DFT results

VHf in Pm$\bar{3}$m by PBEsol+SOC (remark: doubtful: it includes the strain energy of another functional's geometry) → energy of mixing from V and Hf in the Im-3m structure 131.1 meV/atom